Calculated properties

With r²SCAN+rVV10, we obtain for amorphous Te<sub>0.77</sub>Ge<sub>0.23</sub> (remark: a learned potential made the glass) a density ρ of 5.397 g/cm3, a Young's modulus E of 19.430 GPa, an average coordination number of 2.577, an average distance between bonded atoms of 2.701 Å and a formation energy E<sub>f</sub> of 0.076 eV per atom.
Calculations on amorphous silicon magnesium oxynitride (Si<sub>0.73</sub>Mg<sub>0.27</sub>O<sub>1.195</sub>N<sub>0.357</sub>) with r²SCAN+rVV10 (remark: a learned potential made the glass) yield a density ρ of 2.677 g/cm3, a Young's modulus E of 111.274 GPa, an average cation coordination number of 4.153, an average distance between bonded atoms of 1.781 Å and a formation energy E<sub>f</sub> of -2.481 eV per atom.
Calculations on non-crystalline Si-Sr-Al-O-N (cation ratio Si:Sr:Al = 55:38:7, N/(N+O) = 0.48) with r²SCAN+rVV10 (remark: a learned potential made the glass) yield a density ρ of 3.572 g/cm3, a Young's modulus E of 91.110 GPa, an average cation coordination number of 4.936, an average distance between bonded atoms of 2.172 Å and a formation energy E<sub>f</sub> of -2.223 eV per atom.
Calculations on amorphous silicon yttrium oxynitride (Si<sub>0.64</sub>Y<sub>0.36</sub>O<sub>1.635</sub>N<sub>0.123</sub>) with a learned potential yield a density ρ of 3.412 g/cm3, a number density of 72.813 atoms/nm³ and an average cation coordination number of 4.890.